Calculations on a 5-atom Rh cluster on β-Si3N4(10-10) with 4.5 NH2 and 4.5 NH per nm² (lowest form found, unreacted with the surface) with PBEsol (remark: the same calculation in r2SCAN+rVV10 missed its lab check; may include a change of the surface itself; an atom lies within the surface) yield an energy per atom relative to the bulk metal of 2.37 eV, a cluster binding energy per atom with respect to atoms in vacuum (> 0 if bound) of 4.31 eV and a fragmentation energy into adsorbed clusters of 3 and 2 atoms of 3.66 eV.

With rev-vdW-DF2, we obtain for cluster of 5 Al atoms on freestanding single-layer MoS2 with one S vacancy per 16 top-layer S sites (most stable cluster geometry obtained, surface reaction not included) (remark: the same calculation in r2SCAN+rVV10 missed its lab check; the flat form isn't level) an energy per atom relative to the bulk metal of 0.69 eV and a cluster binding energy per atom with respect to atoms in vacuum (> 0 if bound) of 2.65 eV.

With r2SCAN+rVV10, we obtain for a 3-atom Rh cluster on α-cristobalite SiO2(101) with 2.4 OSiMe3 and 2.4 OH per nm² (lowest form found, unreacted with the surface) (remark: this method missed its lab check; may include a change of the surface itself; an atom lies within the surface; rests on an intact structure that is metastable against reacting with the surface; the flat form isn't level) an energy per atom relative to the bulk metal of 3.17 eV and a cluster binding energy per atom with respect to atoms in vacuum (> 0 if bound) of 2.62 eV.

With RPBE, we obtain for Au_5 cluster on TiN(111) with O at 100% of the next-layer N sites (most stable cluster geometry obtained, surface reaction not included) (remark: the same calculation in r2SCAN+rVV10 missed its lab check; a larger cell may hold a lower, longer shape; an idealized termination) an energy per atom relative to the bulk metal of 0.87 eV and a cluster binding energy per atom with respect to atoms in vacuum (> 0 if bound) of 1.59 eV.

Calculations on a 2-atom Ru cluster on Si(100)-(2×1), with one NH2 and one H on each dimer, and every NH2 on the same side of the row (lowest form found, including any reaction with the surface) with r2SCAN+rVV10 (remark: this method missed its lab check; an atom lies within the surface; it reacts with the surface, and a lower structure may well be missing) yield an energy per atom relative to the bulk metal of 1.60 eV and a cluster binding energy per atom with respect to atoms in vacuum (> 0 if bound) of 5.07 eV.

With RPBE, we obtain for a supported Pd_5 cluster on Ru(0001) with a quarter-monolayer (2×2) adlayer of hcp-site O (most stable cluster geometry obtained, surface reaction not included) (remark: the same calculation in r2SCAN+rVV10 missed its lab check; a larger cell may hold a lower, longer shape; rests on an intact structure that is metastable against reacting with the surface; this method wrongly makes the bulk metal magnetic) an energy per atom relative to the bulk metal of 0.39 eV.

With r2SCAN+rVV10, we obtain for a 5-atom Pd cluster on hydroxylated α-Al2O3(0001), with 15.3 bridging OH per nm² (lowest form found, unreacted with the surface) (remark: this method missed its lab check; this method wrongly makes the bulk metal magnetic) an energy per atom relative to the bulk metal of 1.92 eV.